Computed values

compound  symmetry  functional  formation energy [eV per atom]
MoBe12  I4/mmm  r²SCAN  -0.1